Calculated properties

Formula & Space group & Case & Theory & Remark & Result & expt. \\
\hline
TiPd2 & I4/mmm, no. 139 & [001] axis strained uniaxially by -1% & HSE06 & without LO-TO splitting & ω_max(Γ) 219 cm⁻¹ & - \\
HfTa2NbC4 & P4/mmm, no. 123 & - & HSEsol & - & theoretical VBM–CBM gap 0.00 eV & - \\
MgZnO2 & P4/mmm, no. 123 & [110] axis strained uniaxially by -3% & BEEF-vdW & - & theoretical VBM–CBM gap 1.59 eV & Mg0.5Zn0.5O (alloy): band gap = 4.5 eV (film, metastable solid solution) \\
BaMg5P4 & P-3m1 & - & HSE06 & - & electron effective mass m* 0.43 m₀ & - \\